DFT results

## melt-quenched amorphous InGaZnO4 (quench rate 3 K/ps), mean spectrum of 8 random O atoms, defect-free, quenched sample 7, 1 eV broadening, energy scale calibrated to ZnO's measured peak
r2SCAN with a full core hole results
remark: not checked against measurements; a learned potential made the glass
maximum cross section σ_max of the sole O K-edge absorption peak: 1.00 Mb

## amorphous In-Ga-Zn oxide (In:Ga:Zn = 1:4:1), O atom (neighbours Ga at 1.89 Å (which has 4 O), Ga at 1.94 Å (4 O), Ga at 2.00 Å (6 O), Zn at 2.26 Å (5 O)), defect-free, quenched sample 8, 1 eV broadening, energy scale calibrated to ZnO's measured peak
r2SCAN with a full core hole results
remark: not checked against measurements; a learned potential made the glass
cross section at the 1st of 2 maxima in the O K-edge NEXAFS spectrum: 1.27 Mb
maximum cross-section σ_max of O K-edge absorption peak 2 of 2: 0.93 Mb

## amorphous In-Ga oxide (In:Ga = 3:1), mean spectrum of 64 random O atoms, defect-free, 1 eV broadening, energy scale calibrated to ZnO's measured peak
r2SCAN with a full core hole results
remark: not checked against measurements; a learned potential made the glass
cross section at the 1st of 2 maxima in the O K-edge NEXAFS spectrum: 0.98 Mb
maximum cross-section σ_max of O K-edge absorption peak 2 of 2: 0.70 Mb

## non-crystalline In-Ga oxide of metal composition In:Ga = 1:5, O atom (neighbours Ga at 1.80 Å (which has 4 O), Ga at 1.90 Å (5 O), Ga at 2.10 Å (5 O)), defect-free, quenched sample 4, 1 eV broadening, energy scale calibrated to ZnO's measured peak
LAK with a full core hole on r2SCAN geometries results
remark: not checked against measurements; a learned potential made the glass
cross section at the 1st of 2 maxima in the O K-edge NEXAFS spectrum: 0.90 Mb
maximum cross-section σ_max of O K-edge absorption peak 2 of 2: 1.05 Mb

## In-Ga-Zn oxide (amorphous, 2:1:1 metal atomic ratio), O atom (neighbours Ga at 1.86 Å (which has 4 O), In at 2.10 Å (5 O), Zn at 2.12 Å (4 O), In at 2.53 Å (6 O)), defect-free, quenched sample 6, 1 eV broadening, energy scale calibrated to ZnO's measured peak
r2SCAN with half a core hole results
remark: not checked against measurements; a learned potential made the glass
cross section at the 1st of 4 maxima in the O K-edge NEXAFS spectrum: 0.90 Mb
maximum cross-section σ_max of O K-edge absorption peak 2 of 4: 0.91 Mb
oxygen K-edge X-ray absorption cross section at peak 3 of 4: 1.06 Mb
O K-edge NEXAFS peak height (absolute cross section, 4th of 4 peaks): 0.52 Mb

## non-crystalline Ga-Zn oxide of metal composition Ga:Zn = 1:1, O atom (neighbours Ga at 1.83 Å (which has 4 O), Ga at 1.90 Å (4 O), Ga at 1.93 Å (5 O)), defect-free, quenched sample 7, 1 eV broadening, energy scale calibrated to ZnO's measured peak
r2SCAN with a full core hole results
remark: not checked against measurements; a learned potential made the glass
cross section at the 1st of 3 maxima in the O K-edge NEXAFS spectrum: 1.19 Mb
maximum cross-section σ_max of O K-edge absorption peak 2 of 3: 1.16 Mb
oxygen K-edge X-ray absorption cross section at peak 3 of 3: 0.71 Mb

## non-crystalline In-Ga oxide of metal composition In:Ga = 1:1, O atom (neighbours Ga at 1.86 Å (which has 4 O), In at 2.12 Å (5 O), In at 2.14 Å (5 O); 2.19 Å from the defect) at an O vacancy (charge +2; the missing O was bonded to 1 In and 2 Ga; nearest metals Ga at 1.8 Å, Ga at 2.3 Å, In at 2.5 Å, In at 3.1 Å and In at 3.4 Å), 1 eV broadening, energy scale calibrated to ZnO's measured peak
LAK with a full core hole on r2SCAN geometries results
remark: not checked against measurements; a learned potential made the glass
cross section at the 1st of 2 maxima in the O K-edge NEXAFS spectrum: 1.07 Mb
maximum cross-section σ_max of O K-edge absorption peak 2 of 2: 0.41 Mb

## In-Ga-Zn oxide (amorphous, 1:1:2 metal atomic ratio), O atom (neighbours Ga at 1.87 Å (which has 4 O), Zn at 1.90 Å (3 O), Zn at 2.00 Å (4 O), Zn at 2.38 Å (4 O)), defect-free, quenched sample 5, 1 eV broadening, energy scale calibrated to ZnO's measured peak
r2SCAN with a full core hole results
remark: not checked against measurements; a learned potential made the glass
cross section at the 1st of 2 maxima in the O K-edge NEXAFS spectrum: 1.41 Mb
maximum cross-section σ_max of O K-edge absorption peak 2 of 2: 0.43 Mb

## non-crystalline In-Zn oxide of metal composition In:Zn = 2:1, O atom (neighbours Zn at 2.02 Å (which has 4 O), In at 2.10 Å (5 O), In at 2.14 Å (4 O), In at 2.19 Å (6 O)), defect-free, quenched sample 6, 1 eV broadening, energy scale calibrated to ZnO's measured peak
r2SCAN with half a core hole results
remark: not checked against measurements; a learned potential made the glass
cross section at the 1st of 2 maxima in the O K-edge NEXAFS spectrum: 1.04 Mb
maximum cross-section σ_max of O K-edge absorption peak 2 of 2: 1.25 Mb

## In-Ga-Zn oxide (amorphous, 1:3:2 metal atomic ratio), O atom (neighbours Zn at 1.91 Å (which has 4 O), Zn at 1.93 Å (4 O), Zn at 2.01 Å (4 O), Ga at 2.23 Å (5 O)), defect-free, quenched sample 5, 1 eV broadening, energy scale calibrated to ZnO's measured peak
r2SCAN with a full core hole results
remark: not checked against measurements; a learned potential made the glass
cross section at the 1st of 2 maxima in the O K-edge NEXAFS spectrum: 1.31 Mb
maximum cross-section σ_max of O K-edge absorption peak 2 of 2: 0.76 Mb

## amorphous In-Ga-Zn oxide (In:Ga:Zn = 1:2:1), O atom (neighbours Ga at 1.79 Å (which has 3 O), Ga at 1.87 Å (4 O), Zn at 2.01 Å (4 O); 3.62 Å from the defect) at an O vacancy (charge +2; the missing O was bonded to 1 In, 1 Ga and 1 Zn; nearest metals In at 2.1 Å, Zn at 2.3 Å, Ga at 2.6 Å, Ga at 3.7 Å and Ga at 3.9 Å), 1 eV broadening, energy scale calibrated to ZnO's measured peak
LAK with a full core hole on r2SCAN geometries results
remark: not checked against measurements; a learned potential made the glass
cross section at the 1st of 2 maxima in the O K-edge NEXAFS spectrum: 0.98 Mb
maximum cross-section σ_max of O K-edge absorption peak 2 of 2: 0.80 Mb

## non-crystalline Ga-Zn oxide of metal composition Ga:Zn = 5:1, O atom (neighbours Ga at 1.83 Å (which has 4 O), Zn at 1.91 Å (4 O), Ga at 1.91 Å (5 O)), defect-free, quenched sample 3, 1 eV broadening, energy scale calibrated to ZnO's measured peak
LAK with a full core hole on r2SCAN geometries results
remark: not checked against measurements; a learned potential made the glass
cross section at the 1st of 3 maxima in the O K-edge NEXAFS spectrum: 0.97 Mb
maximum cross-section σ_max of O K-edge absorption peak 2 of 3: 0.56 Mb
oxygen K-edge X-ray absorption cross section at peak 3 of 3: 0.47 Mb

## non-crystalline Ga-Zn oxide of metal composition Ga:Zn = 2:1, O atom (neighbours Ga at 1.83 Å (which has 4 O), Ga at 1.88 Å (4 O), Zn at 2.06 Å (4 O); 2.06 Å from the defect) at an O vacancy (charge +2; the missing O was bonded to 3 Ga; nearest metals Ga at 2.1 Å, Ga at 2.1 Å, Ga at 2.6 Å, Ga at 2.8 Å and Zn at 2.9 Å), 1 eV broadening, energy scale calibrated to ZnO's measured peak
LAK with a full core hole on r2SCAN geometries results
remark: not checked against measurements; a learned potential made the glass
cross section at the 1st of 2 maxima in the O K-edge NEXAFS spectrum: 1.11 Mb
maximum cross-section σ_max of O K-edge absorption peak 2 of 2: 0.90 Mb

## non-crystalline In-Ga oxide of metal composition In:Ga = 1:2, O atom (neighbours Ga at 1.82 Å (which has 4 O), In at 2.17 Å (5 O), Ga at 2.17 Å (5 O), In at 2.29 Å (6 O)), defect-free, quenched sample 6, 1 eV broadening, energy scale calibrated to ZnO's measured peak
LAK with a full core hole on r2SCAN geometries results
remark: not checked against measurements; a learned potential made the glass
cross section at the 1st of 2 maxima in the O K-edge NEXAFS spectrum: 1.11 Mb
maximum cross-section σ_max of O K-edge absorption peak 2 of 2: 0.89 Mb

## In-Ga-Zn oxide (amorphous, 2:3:1 metal atomic ratio), O atom (of a hydroxyl; neighbours Ga at 2.02 Å (which has 5 O), Ga at 2.06 Å (5 O), Zn at 2.06 Å (5 O); H at 0.985 Å; 0.98 Å from the defect) at interstitial H (charge +1; as a hydroxyl; nearest metals Ga at 2.6 Å, Zn at 2.6 Å, Ga at 2.6 Å, Ga at 2.9 Å and Ga at 3.3 Å), 1 eV broadening, energy scale calibrated to ZnO's measured peak
r2SCAN with half a core hole results
remark: not checked against measurements; a learned potential made the glass
cross section at the 1st of 3 maxima in the O K-edge NEXAFS spectrum: 1.03 Mb
maximum cross-section σ_max of O K-edge absorption peak 2 of 3: 1.03 Mb
oxygen K-edge X-ray absorption cross section at peak 3 of 3: 1.03 Mb

## In-Ga-Zn oxide (amorphous, 2:2:1 metal atomic ratio), O atom (neighbours Ga at 1.89 Å (which has 5 O), In at 2.06 Å (6 O), In at 2.25 Å (5 O)), defect-free, quenched sample 6, 1 eV broadening, energy scale calibrated to ZnO's measured peak
r2SCAN with a full core hole results
remark: not checked against measurements; a learned potential made the glass
cross section at the 1st of 3 maxima in the O K-edge NEXAFS spectrum: 0.98 Mb
maximum cross-section σ_max of O K-edge absorption peak 2 of 3: 0.61 Mb
oxygen K-edge X-ray absorption cross section at peak 3 of 3: 0.78 Mb

## non-crystalline Ga-Zn oxide of metal composition Ga:Zn = 1:2, O atom (neighbours Ga at 1.83 Å (which has 4 O), Zn at 1.91 Å (4 O), Zn at 1.91 Å (4 O)), defect-free, quenched sample 7, rearranged to a lower form, 1 eV broadening, energy scale calibrated to ZnO's measured peak
r2SCAN with half a core hole results
remark: not checked against measurements; a learned potential made the glass
cross section at the 1st of 3 maxima in the O K-edge NEXAFS spectrum: 1.10 Mb
maximum cross-section σ_max of O K-edge absorption peak 2 of 3: 0.93 Mb
oxygen K-edge X-ray absorption cross section at peak 3 of 3: 0.48 Mb

## In-Ga-Zn oxide (amorphous, 4:2:3 metal atomic ratio), O atom (neighbours Zn at 1.91 Å (which has 4 O), In at 2.11 Å (5 O), In at 2.14 Å (6 O), Zn at 2.26 Å (5 O)), defect-free, quenched sample 5, 1 eV broadening, energy scale calibrated to ZnO's measured peak
LAK with a full core hole on r2SCAN geometries results
remark: not checked against measurements; a learned potential made the glass
cross section at the 1st of 2 maxima in the O K-edge NEXAFS spectrum: 0.92 Mb
maximum cross-section σ_max of O K-edge absorption peak 2 of 2: 0.65 Mb

## amorphous In-Ga-Zn oxide (In:Ga:Zn = 10:1:1), O atom (neighbours Zn at 1.92 Å (which has 4 O), In at 2.06 Å (5 O), In at 2.14 Å (6 O)), defect-free, quenched sample 3, rearranged to a lower form, 1 eV broadening, energy scale calibrated to ZnO's measured peak
r2SCAN with a full core hole results
remark: not checked against measurements; a learned potential made the glass
cross section at the 1st of 4 maxima in the O K-edge NEXAFS spectrum: 0.84 Mb
maximum cross-section σ_max of O K-edge absorption peak 2 of 4: 0.82 Mb
oxygen K-edge X-ray absorption cross section at peak 3 of 4: 0.84 Mb
O K-edge NEXAFS peak height (absolute cross section, 4th of 4 peaks): 0.41 Mb

## In-Ga-Zn oxide (amorphous, 1:1:4 metal atomic ratio), O atom (neighbours Zn at 1.95 Å (which has 4 O), In at 2.12 Å (4 O), In at 2.15 Å (4 O), Zn at 2.26 Å (4 O); 2.56 Å from the defect) at an O vacancy (charge 0; the missing O was bonded to 1 In, 1 Ga and 2 Zn; nearest metals Ga at 1.6 Å, Zn at 1.7 Å, In at 2.1 Å, Zn at 2.6 Å and Ga at 3.3 Å), 1 eV broadening, energy scale calibrated to ZnO's measured peak
r2SCAN with a full core hole results
remark: not checked against measurements; a learned potential made the glass
cross section at the 1st of 3 maxima in the O K-edge NEXAFS spectrum: 0.92 Mb
maximum cross-section σ_max of O K-edge absorption peak 2 of 3: 1.03 Mb
oxygen K-edge X-ray absorption cross section at peak 3 of 3: 0.54 Mb

## In-Ga-Zn oxide (amorphous, 3:1:1 metal atomic ratio), O atom (neighbours Zn at 1.94 Å (which has 4 O), Zn at 1.96 Å (4 O), In at 2.09 Å (6 O), In at 2.29 Å (5 O)), defect-free, quenched sample 6, 1 eV broadening, energy scale calibrated to ZnO's measured peak
r2SCAN with half a core hole results
remark: not checked against measurements; a learned potential made the glass
cross section at the 1st of 3 maxima in the O K-edge NEXAFS spectrum: 1.09 Mb
maximum cross-section σ_max of O K-edge absorption peak 2 of 3: 0.87 Mb
oxygen K-edge X-ray absorption cross section at peak 3 of 3: 0.55 Mb

## In-Ga-Zn oxide (amorphous, 5:1:6 metal atomic ratio), O atom (neighbours Zn at 1.97 Å (which has 4 O), In at 2.20 Å (3 O), In at 2.23 Å (6 O), In at 2.41 Å (6 O); 2.62 Å from the defect) at an O vacancy (charge 0; the missing O was bonded to 1 In and 2 Zn; nearest metals In at 1.3 Å, Zn at 1.7 Å, Zn at 2.7 Å, Zn at 2.8 Å and Zn at 3.2 Å), 1 eV broadening, energy scale calibrated to ZnO's measured peak
r2SCAN with half a core hole results
remark: not checked against measurements; a learned potential made the glass; includes a lasting rearrangement of the glass
cross section at the 1st of 3 maxima in the O K-edge NEXAFS spectrum: 1.31 Mb
maximum cross-section σ_max of O K-edge absorption peak 2 of 3: 1.02 Mb
oxygen K-edge X-ray absorption cross section at peak 3 of 3: 0.41 Mb

## non-crystalline In-Zn oxide of metal composition In:Zn = 1:2, O atom (neighbours Zn at 1.85 Å (which has 3 O), Zn at 1.97 Å (4 O), In at 2.11 Å (5 O), In at 2.46 Å (6 O)), defect-free, quenched sample 7, rearranged to a lower form, 1 eV broadening, energy scale calibrated to ZnO's measured peak
r2SCAN with a full core hole results
remark: not checked against measurements; a learned potential made the glass
cross section at the 1st of 3 maxima in the O K-edge NEXAFS spectrum: 0.76 Mb
maximum cross-section σ_max of O K-edge absorption peak 2 of 3: 0.91 Mb
oxygen K-edge X-ray absorption cross section at peak 3 of 3: 0.40 Mb

## In-Ga-Zn oxide (amorphous, 2:1:3 metal atomic ratio), O atom (neighbours Zn at 1.93 Å (which has 5 O), Zn at 2.02 Å (4 O), Zn at 2.09 Å (5 O), In at 2.17 Å (6 O)), defect-free, quenched sample 4, 1 eV broadening, energy scale calibrated to ZnO's measured peak
LAK with a full core hole on r2SCAN geometries results
remark: not checked against measurements; a learned potential made the glass
cross section at the 1st of 3 maxima in the O K-edge NEXAFS spectrum: 1.00 Mb
maximum cross-section σ_max of O K-edge absorption peak 2 of 3: 1.09 Mb
oxygen K-edge X-ray absorption cross section at peak 3 of 3: 0.36 Mb